When NaAlP2Se6 (space group C2, #5) is calculated with r²SCAN+D3(BJ)-ATM, the formation energy is -0.59 eV/atom.
We ran rev-vdW-DF2 on La2PdZn (space group Amm2, #38) (remark: doubtful: it includes the strain energy of another functional's geometry) and found that its formation energy is -0.54 eV/atom.
When AuGaSSe (space group I212121) is calculated with WC, the formation energy is -0.31 eV/atom.
We ran SevenNet-l3i5 (machine-learned potential) on Sn3ZrSe8 (space group P-3m1, #164) (remark: doubtful: it includes the strain energy of another functional's geometry) and found that its formation energy is -0.57 eV/atom.
When KNaYScSe4 (space group P2/m, #10) is calculated with PET-OMAD-S (machine-learned potential), the formation energy is -1.65 eV/atom.
We ran PET-MAD-S 1.6 (machine-learned potential) on Y2LuGaN (space group P4/mmm, #123) and found that its formation energy is -1.15 eV/atom.
We ran vdW-DF2 on SnSiO4 (space group Cmmm, #65) (remark: doubtful: it includes the strain energy of another functional's geometry) and found that its formation energy is -1.88 eV/atom.
We ran r²SCAN on Ra2ZnTeO6 (space group Fm-3m, #225) and found that its formation energy is -2.10 eV/atom.